DFT results

Task: estimate the GGA-PBE result for a neutral oxygen vacancy defect (Vac(O)) (next to 1 Al) in rhombohedral AlBi2O6Sc (space group R3) (30-atom cell, from the pure elements).
Answer: defect formation enthalpy ΔHf 4.33 eV

Q: What does GGA-PBE give for a neutral nitrogen vacancy defect (Vac(N)) (next to 4 W) in trigonal N2TaW (space group P3m1) (under +0.8% of biaxial strain in the (0001) plane, 32-atom cell, from the pure elements)?
A: The defect formation enthalpy ΔHf is 0.45 eV.